Simulation summary

Task: estimate the PBEsol ΔSCF on HSE06 geometries result for an O atom (bonded to 2 Si at 1.62 Å with an angle of 132°; 3.2 Å from the defect's centre; 3.0 Å into the amorphous SiO2 from the interface) at a Si dangling bond (backed by three Si, a model of the Pb1 centre) with added CH3 (charge 0; 0.5 Å into the amorphous SiO2 from the interface) in a stack of SiO2/Si(001) interface (remark: atoms' shifts narrowly missed their lab check; one small model of the interface).
Answer: core-level O 1s binding-energy shift (relative to the mean line inside the amorphous SiO2 without the defect) -0.21 eV, initial-state part of the O 1s shift (relative to the mean line inside the amorphous SiO2 without the defect) 0.04 eV and final-state (screening) part of the O 1s shift (relative to the mean line inside the amorphous SiO2 without the defect) -0.25 eV

Q: What does HSE06 on r2SCAN+rVV10 geometries give for 2H-MoS2 (P63/mmc) with P on 1.56% of the S sites (5.8×10²⁰ cm⁻³) (bulk layered crystal, periodic array of neutral dopants, at the undoped r2SCAN+rVV10 lattice, no spin-orbit coupling) (remark: not checked against measurements)?
A: The shift of the valence band edge on doping (aligned at the host's cores) is 0.129 eV, the spectral weight kept by the valence band edge is 95 %, the share of the valence band edge on P is 2.7 %, the shift of the conduction band edge on doping (aligned at the host's cores) is 0.020 eV, the spectral weight kept by the conduction band edge is 98 % and the share of the conduction band edge on P is 0.2 %.

Task: estimate the r2SCAN+rVV10 result for a 5-atom zinc cluster supported on β-Si3N4(10-10) bearing 4.5 NH2 and 4.5 NH per square nanometre (most stable cluster geometry obtained, surface reaction not included) (remark: this method missed its lab check).
Answer: binding energy per atom against isolated adatoms (positive if bound) 0.43 eV, energy per atom relative to the bulk metal 1.02 eV, binding energy per atom against free atoms (positive if bound) 0.67 eV and energy to split into adsorbed clusters of 3 and 2 atoms 1.22 eV

Task: estimate the r2SCAN on r2SCAN+rVV10 geometries result for a Cl atom (in a molecule with no bond to the surface; bonded to 2 F) of intact adsorbed ClF3 on fluorinated monoclinic HfO2(-111), with 18.3 F per nm² (coverage 0.76 per nm²) (remark: the surface is metastable, as it has a lower form; partly dissociated, with a bond stretched by over 18%; a bond of the surface opens; less sure, as electrons probably drifted into a level that the hole pulls down; a charge-transfer final state, so the main line may lie higher).
Answer: Bader charge of Cl (with the core hole, counting its charge) 1.29 e and adsorbate's gain of Bader electrons with the core hole (which overstates the charge transfer) 0.52